Calculated properties

rev-vdW-DF2 run on *SiBr₃I → *SiBr₂I + *Br on Mo₅Si₃(110) (Si-terminated) (remark: not checked against measurements) finished: reaction energy (each species adsorbed separately) = -1.90 eV
rev-vdW-DF2//r²SCAN+rVV10 run on β-Si₃N₄(101̄0) with a mixed termination of 4.5 NH₂ nm⁻² and 4.5 NH nm⁻², etch step (*N)2SiF2 + HF(g) + HF(g) → (*N)SiF3 + *NH + HF(g) (HF breaking the Si-N back bond, with a second HF as the proton's relay; once the site has reacted with 1 HF), supercell cross-section 1.32 nm² (remark: not checked against measurements; a proton is already shared or passed in the adsorbed state) finished: co-adsorption energy of both molecules before reaction (negative if bound) = -1.85 eV
G0W0@ωB97X-D3(BJ)//ωB97X-D3(BJ) run on gaseous BMe3(AsH3), name: (arsine)trimethylboron finished: binding energy of occupied level 7 (counted from the highest, with levels of like energy grouped) = 15.2 eV
harmonic transition-state theory on RPBE//rev-vdW-DF2 run on reaction Ti(N(CH3)2)2Cl2* → Ti(N(CH3)2)2Cl* + Cl* on Al-terminated Al3Ti(110) precovered with 8.6 C per nm², cell cross-section 1.4 nm^2 (remark: the layer has a lower arrangement that the search missed; the barrier may be too high, as the path starts above the reactants' lowest state; the surface itself rearranges; counts from the reactant's rearranged layer; may include a further rebuilding of the surface; the barrier may be too low, as DFT didn't follow the whole path) finished: log10 of the reaction probability per collision from the gas (300 °C, if the layer doesn't block it) = 0.0
DFT-r2SCAN run on Cu [Fm-3m], cleavage through a sheet of Be on Cu sites in the (100) plane, 3.92 Be per nm² or 1 per 4 primitive cells of the plane, neutral cell, cut between atomic planes 1.79 Å apart, with Be on the relaxed surface after cleaving finished: Bader charge of Be = 1.19 e, shortest Be-Cu distance = 2.308 Å, height of Be above the outermost host atom = -0.25 Å
HISS run on zinc-blende GaAs, native As interstitial (Asᵢ), μ_tot(q = 0) = 1 μB, μ_tot(q = -1) = 0 μB, q = 0 in a metastable atomic configuration finished: mass-weighted displacement ΔQ between the charge states (0/-1) = 8.59 amu^½ Å, largest displacement of an atom between the charge states (0/-1) = 0.43 Å
r²SCAN with HSE06 band edges run on MgAl₂O₄ spinel, Ni interstitial defect (Niᵢ) (remark: a lower state may be missing; less sure for a partly filled d or f shell; a charge may not be stable; the host's gap may be too narrow) finished: transition level above valence band (0/-2) = 7.05 eV, transition level below conduction band (0/-2) = 0.13 eV
DFT-r2SCAN run on amorphous In-Ga-Zn oxide (In:Ga:Zn = 10:1:1), H atom (neighbours Ga at 1.56 Å (which has 3 O); nearest O at 2.81 and 2.85 Å) at an O vacancy holding one H (charge 0; as H on metal; the missing O was bonded to 2 In and 1 Ga; nearest metals In at 2.1 Å, Ga at 2.2 Å, In at 2.4 Å, Zn at 3.8 Å and In at 3.9 Å) (remark: a learned potential made the glass; it may ionize in a larger cell; this form is never the stable one in HSE06) finished: net s spin on the atom (in its PAW sphere) = 0.014 electrons
rev-vdW-DF2//r²SCAN+rVV10 run on non-crystalline HfOF₂, reaction Hf(py)2* + 4 F* → Hf vacancy + HfF4(py)2(g) (py = pyridine) at a top Hf atom (originally bonded to 6 F), 1.39 nm^2 surface supercell (remark: not checked against measurements; a state may be metastable; one site of one small amorphous model) finished: desorption energy of the etch product = 2.89 eV
r²SCAN+rVV10 run on ZnEt2 adsorbed on bare diamond(100), with symmetric dimers (2×1), coverage 0.99 per nm², intact (remark: this method missed its lab check; a lower magnetic state wasn't used; at best metastable, as a reacted form is lower in r2SCAN+rVV10) finished: adsorption energy (negative if bound) = -1.32 eV
r²SCAN-D4//ωB97X-D3(BJ) run on gas-phase reaction BBrI₂ + HI → BI₃ + HBr (remark: the same calculation in ωB97M-V missed its lab check on activation energies) finished: activation enthalpy at 298 K (from separated reactants, singlet path) = 74.0 kJ/mol
a mean-field microkinetic model on RPBE//rev-vdW-DF2 (worse than guessing on published processes) run on thermal ALD of MoSi2 on Mo/Si-terminated tetragonal MoSi2(110) from MoO2Cl2, then Si2Cl6, then H2, doses: 10 Pa for 2 s then 100 Pa for 10 s then 100 Pa for 10 s, with 5 s purges (remark: this model missed its lab check; some by-products' volatility is assumed; no growth of MoSi2, with solid SiO2 favoured; that may be false, as this functional puts deposition too far uphill) finished: net Mo growth per cycle (100 °C) = 0.00 atoms/nm², net Si growth per cycle (100 °C) = 0.00 atoms/nm², net Mo growth per cycle (200 °C) = 0.019 atoms/nm², net Si growth per cycle (200 °C) = 0.038 atoms/nm²
DFT-r2SCAN run on amorphous phase of In-Ga-Zn-O with 3:1:1 cation stoichiometry, 42 In atoms, melt-quench model no. 5, without defects (remark: not checked against measurements; a learned potential made the glass) finished: mean initial-state In 1s binding-energy shift (of the 19 bonded to 5 O, relative to the mean of all) = 0.07 eV, mean initial-state In 1s binding-energy shift (of the 21 bonded to 6 O, relative to the mean of all) = -0.06 eV
HSE06 ΔSCF on r²SCAN geometries run on amorphous indium gallium oxide with an atomic In:Ga ratio of 2:1, In atom (with a share of the trapped electrons; neighbours O at 2.15, 2.26 and 2.31 Å; nearest metal Ga at 2.86 Å; 1.5 Å from the defect) at an O vacancy (charge 0; the missing O was bonded to 1 In and 2 Ga; nearest metals In at 1.5 Å, Ga at 1.9 Å, In at 3.2 Å, Ga at 3.2 Å and Ga at 3.4 Å) (remark: not checked against measurements; a learned potential made the glass; includes a lasting rearrangement of the glass) finished: core-level In 3d binding-energy shift (relative to its element's mean in the defect-free film) = -0.20 eV
HSE06 on r²SCAN+rVV10 geometries run on orthorhombic Pca2_1 ZrO₂ with Y and Gd on 3.12% and 3.12% of the cation sites and compensating V_O on 1.56% of the O sites, zero stress, one Zr₃₀YGdO₆₃ SQS supercell, best unconstrained minimum-energy path found for switching 32 f.u. (remark: 4f levels left out) finished: computed band gap (at the transition state) = 5.1 eV
r²SCAN on r²SCAN+rVV10 geometries run on bare AlN(101̄0) surface, Cl atom (in Cl3Si; bonded to Si, and to Al of the surface; Cl-Si 2.24 Å, Cl-surface Al 2.34 Å) of the adsorbed product of the step Si2Cl6 → SiCl3* + SiCl3* (SiCl3 = trichlorosilyl), θ = 1.08 nm⁻² (remark: the product may have lower forms) finished: Bader charge of Cl (ground state) = -0.79 e, Bader charge of Cl (with the core hole, counting its charge) = -0.07 e, adsorbate's gain of Bader electrons with the core hole (which overstates the charge transfer) = 0.18